Calculations on NiPdGeSi (space group Pm) (+2% biaxial strain in the (100) plane) with DFT (PBEsol) yield a mean atomic volume of 14.2 Å3/atom. With MACE-MPA-0 (machine-learned potential), we obtain for In5Sn (space group R32) a lowest zone-center optical phonon frequency (negative if imaginary) of 18.55 cm⁻¹. With DFT (PBE), we obtain for Ca3LaPb8 (space group P-4m2) a computed bandgap of 0.00 eV. Calculations on Ruddlesden-Popper strontium orthostannate (space group I4/mmm, tetragonal) (+2% isotropic strain within the (001) plane) with WC yield a reciprocal of the direction-averaged inverse hole effective mass of 1.367 mₑ, an E_strained − E_unstrained of 7.941 meV atom⁻¹ and an average of the two in-plane principal stresses (tension taken as positive) of 4.024 GPa. With GW (G0W0 from PBE), we obtain for BaB2ZrO6 (space group R-3, rhombohedral) a computed direct band gap of 6.652 eV. Calculations on LiBiSe3 (space group R-3c, rhombohedral) with DFT (PBEsol) yield a mean atomic volume of 24.8 Å3/atom. Calculations on Ta2NbMoC2 (space group P3m1, trigonal) with SCAN yield a DOS near E_F (about ±0.2 eV) of 0.333 states/eV per atom. With DFT (PBE), we obtain for CoAuIn4 (space group R-3m, rhombohedral) (+2.4% isotropic strain within the (10-10) plane) a mean atomic volume of 22.8 Å3/atom. With PW91, we obtain for Cs2BaZrS4 (space group P-3m1, trigonal) (under 0.5 GPa) a computed bandgap of 0.00 eV. Calculations on NaLaTi2Se6 (space group Amm2) with DFT (PBE) yield a mean atomic volume of 25.8 Å3/atom. With DFT (PBE), we obtain for sodium aluminum molybdate (space group P2, monoclinic) a formation enthalpy of -2.17 eV per atom. Calculations on Ag2NiSn (space group Fm-3m) (at 12 GPa) with DFT (PBEsol) yield a mean atomic volume of 15.0 Å3/atom. Calculations on PbCdTe2 (space group P3m1, trigonal) with HSE03 yield a computed bandgap of 1.20 eV. Calculations on Ge8SiC (space group Imm2, orthorhombic) (applied [100]–[010] shear of +3.38%) with r2SCAN+rVV10 (remark: doubtful) yield a DOS near E_F (about ±0.2 eV) of 0.055 states/eV per atom. With revPBE, we obtain for a 2D sheet of ZrTe2O8 an IP of 8.87 eV. Calculations on MgCdGe2O4 (space group Pm, monoclinic) with HSE06@PBE yield a computed bandgap of 1.97 eV.